Calculated properties

[DFT-PBEsol] monoclinic TaMo3CN (Cm), under biaxial strain of +0.75% in the (001) plane: density of states within about 0.2 eV of the Fermi level = 0.560 states/eV per atom, energy relative to the unstrained cell = 1.878 meV/atom, mean in-plane stress, positive in tension = 3.259 GPa
[DFT-PBE] NiAs-type RhBi, fixed NiBi cell: density of states within about 0.2 eV of the Fermi level = 0.590 states/eV per atom, mean Fermi velocity = 6.651 10⁵ m/s
[PBE+D3(BJ)] cubic KAgGeF6 (F-43m): shear modulus (Hill average) = 9.94 GPa, Young's modulus (Hill average) = 27.54 GPa, elastic constant C11 = 71.24 GPa, elastic constant C12 = 24.14 GPa, elastic constant C44 = 5.09 GPa
[DFT-PBE] monoclinic intermetallic Fe4Ni (C2/m): net magnetic moment = 2.09 μB per atom [expt.: Fe0.8Ni0.2 (alloy): saturation moment per atom 2.22 μB]